Calculated properties

Calculations on an isolated sheet of Cl4ORuTl (C2/m) (2 ML) with r2SCAN+rVV10 yield a mean nearest-neighbour (NN) spacing of 2.302 angstrom, an out-of-plane distance between the outermost atoms of 8.963 angstrom and an average layer spacing d_avg of 5.676 angstrom.
Calculations on the (110) CoCr2 surface (I4/mmm) (8.5 Å thick film) with r²SCAN yield a mean nearest-neighbour (NN) spacing of 2.360 angstrom, a film thickness t from the outermost nuclear positions of 6.801 angstrom and a smallest interatomic separation of 2.321 angstrom.
Calculations on the (110) surface of IrCoCuAl (F-43m) (4.1 Å film) with r²SCAN yield a mean nearest-neighbour (NN) spacing of 2.525 angstrom, a film thickness t from the outermost nuclear positions of 2.518 angstrom and a smallest interatomic separation of 2.504 angstrom.
With HSE, we obtain for the (11-20) Bi2Li4Sr surface (R-3m) (9.5 Å thick film) a mean nearest-neighbour (NN) spacing of 2.844 angstrom, a film thickness t from the outermost nuclear positions of 7.340 angstrom and a smallest interatomic separation of 2.658 angstrom.
With r²SCAN, we obtain for the (110) surface of Ni4ZnAl3 (P4/mmm) (4.0 Å film) a mean nearest-neighbour (NN) spacing of 2.437 angstrom, a film thickness t from the outermost nuclear positions of 2.293 angstrom and a smallest interatomic separation of 2.411 angstrom.
With r²SCAN, we obtain for the (10-10) CoGa6Ni2 surface (P-3m1) (10.4 Å thick film) a mean nearest-neighbour (NN) spacing of 2.379 angstrom, a film thickness t from the outermost nuclear positions of 9.114 angstrom and a smallest interatomic separation of 2.326 angstrom.
With GGA-PBEsol, we obtain for a (110) slab of AsMnMo (~8 Å thick, indexed on the ordered crystal's axes, outermost Mn replaced by Ti) a mean nearest-neighbour (NN) spacing of 2.358 angstrom, an out-of-plane distance between the outermost atoms of 6.693 angstrom and a d_NN between a substituted site and the rest of the film of 2.465 angstrom.
With r²SCAN, we obtain for the (11-20) CrKO6Os surface (P312) (7.6 Å thick film) (remark: not the ground state) a mean nearest-neighbour (NN) spacing of 1.898 angstrom, a film thickness t from the outermost nuclear positions of 8.001 angstrom and a smallest interatomic separation of 1.563 angstrom.